Formula	Space group	Case	Functional	Result
BaNa2GeSSe3	Cm, No. 8	+2% biaxial strain in the (001) plane	SevenNet-0 (machine-learned potential)	energy relative to the unstrained cell 2.543 meV/atom; mean in-plane stress, positive in tension 0.689 GPa
GaAl5P6	P31m, No. 157	+1% uniaxial strain along [11-20], other dimensions held	GGA-PBEsol	energy relative to the unstrained cell 0.922 meV/atom; uniaxial stress, positive in tension 1.510 GPa
Ta2Nb9	C2/m, No. 12	+3% uniaxial strain along [001]	PET-OMAD-S (machine-learned potential)	energy relative to the unstrained cell 2.348 meV/atom; uniaxial stress, positive in tension 1.451 GPa
RbLi2BrCl2	Immm, No. 71	+1.6% uniaxial strain along [010], other dimensions held	r²SCAN	energy relative to the unstrained cell 0.677 meV/atom; uniaxial stress, positive in tension 0.535 GPa